DFT results

compound; symmetry; case; functional; result
Y2HfIr3; P4/mmm; -; PET-MAD-S 1.6 (machine-learned potential); "elastic stiffness constant C44 50.89 GPa; Poisson's ratio (Voigt–Reuss–Hill average) 0.362; polycrystalline longitudinal elastic wave velocity vl 3.925 km/s; transverse elastic wave velocity in the polycrystal 1.827 km/s; Debye temperature from elastic constants 228.8 K"
F; I4/m; at 4 GPa; DSH; theoretical band gap Eg 12.08 eV
BaAuP; P-6m2; -; PET-OMat-S (machine-learned potential); compression modulus 62 GPa
Rh5Ge; C2/m; +3% biaxial strain in the (001) plane; rSCAN; density of states within about 0.2 eV of the Fermi energy 1.210 states/eV per atom